DFT results

compound	system	theory	remark	result
LiNbO<sub>3</sub> (space group R3c), 180° domain boundary on (10-10)	X-wall configuration, biaxial strain η = +1% in the plane perpendicular to the spontaneous polarization	HSE06 on r2SCAN+rVV10 geometries	not checked against measurements	computed VBM–CBM gap (of a single domain, on the supercell's k-mesh) 5.00 eV; computed VBM–CBM gap (with the walls, on the supercell's k-mesh) 4.14 eV; valence-band offset relative to a single domain 0.19 eV; ΔE<sub>c</sub> relative to a single domain -0.67 eV
tetragonal (P42/nmc) ZrO<sub>2</sub>:Sc with Sc at a cation-site fraction of 6.25% and compensating V_O at an O-site fraction of 1.56%	ε<sub>xx</sub> = ε<sub>yy</sub> = +2% referred to the polar phase's (111) plane, this phase's own lowest-energy orientation, one SQS realization, Zr<sub>30</sub>Sc<sub>2</sub>O<sub>63</sub>	PBEsol	not checked against measurements; the tetragonal cell is distorted, and is tetragonal only on average	computed VBM–CBM gap (counting any defect levels) 3.83 eV
Ga-doped monoclinic Hf<sub>0.5</sub>Zr<sub>0.5</sub>O<sub>2</sub> (P21/c) with Ga on 6.25% of cation sites and charge-compensating vacancies on 1.56% of O sites	ε<sub>xx</sub> = ε<sub>yy</sub> = +2% referred to the polar phase's (001) plane, this phase's own lowest-energy orientation, one SQS realization, Hf<sub>15</sub>Zr<sub>15</sub>Ga<sub>2</sub>O<sub>63</sub>	r2SCAN	not checked against measurements	computed VBM–CBM gap (counting any defect levels) 4.29 eV
Gd-doped wurtzite AlN with Gd on 4.17% of cation sites	zero pressure, one Al<sub>46</sub>Gd<sub>2</sub>N<sub>48</sub> SQS	HSE06 on r2SCAN+rVV10 geometries	this method missed its lab check; 4f levels left out	computed VBM–CBM gap (counting any defect levels) 5.29 eV
tetragonal (P42/nmc) ZrO<sub>2</sub> co-doped with Y on 6.25% and Ti on 3.12% of the cation sites, with compensating vacancies on 1.56% of the O sites	zero pressure, one Zr<sub>29</sub>Y<sub>2</sub>TiO<sub>63</sub> SQS	PBEsol	not checked against measurements	computed VBM–CBM gap (counting any defect levels) 3.59 eV
(Dy, H) co-doped anatase TiO<sub>2</sub> (1 Dy_Ti + 1 H_i in 8 f.u.)	lowest-energy config. found, stress σ = 0, s.g. P1	HSE06 on r2SCAN+rVV10 geometries	not checked against measurements; 4f levels left out	computed VBM–CBM gap 3.82 eV
5-layer stack of WSe2 in AbA CaC BcB CbC BcB stacking	site letters run upward through the stack, cations lowercase and anions uppercase	HSE06 on r2SCAN+rVV10 geometries	not checked against measurements	computed VBM–CBM gap 1.61 eV
tetragonal (P42/nmc) HfO<sub>2</sub>:Al with Al at a cation-site fraction of 12.5% and compensating V_O at an O-site fraction of 3.12%	ε<sub>xx</sub> = ε<sub>yy</sub> = -2% referred to the polar phase's (111) plane, this phase's own lowest-energy orientation, one SQS realization, Hf<sub>28</sub>Al<sub>4</sub>O<sub>62</sub>	HSE06 on r2SCAN+rVV10 geometries	not checked against measurements; the tetragonal cell is distorted, and is tetragonal only on average	computed VBM–CBM gap (counting any defect levels) 5.87 eV